Calculated properties

Within HSE06, Zn_Si-Cuᵢ in silicon (Si) (charge 0, spin 1/2, about Cs symmetry, nucleus: Si with 4 Si at 2.35 to 2.36 Å, 3.86 Å from the atom with the most spin, mean of 2 alike) (remark: the isotropic part lacks core polarization) is found to have a ²⁹Si Fermi contact term of -9.94 MHz and an anisotropic HF interaction constant b for ²⁹Si (defined by A∥ = a + 2b) of -3.84 MHz.
Within PBEsol on HSE06 geometries, a C_Si center in β-silicon nitride (charge -3, spin 1/2, about C1 symmetry, nucleus: Si with 4 N at 1.73 to 1.77 Å, 3.03 Å from the atom with the most spin) (remark: this charge is never the stable one; the isotropic part lacks core polarization) is found to have a ²⁹Si Fermi contact term of -25.0 MHz and an anisotropic HF interaction constant b for ²⁹Si (defined by A∥ = a + 2b) of -3.02 MHz.
F on C's site in 4H-SiC (P63mc) (4H polytype, charge 0, spin 1/2, on the quasi-cubic site of C, about Cs symmetry, nucleus: Si with 4 C at 1.88 to 1.89 Å, 2.87 Å from the atom with the most spin, mean of 2 alike) was studied in DD-PBE0 on HSE06 geometries (remark: the isotropic part lacks core polarization), where its ²⁹Si Fermi contact term equals -18.9 MHz and its anisotropic HF interaction constant b for ²⁹Si (defined by A∥ = a + 2b) equals -0.73 MHz.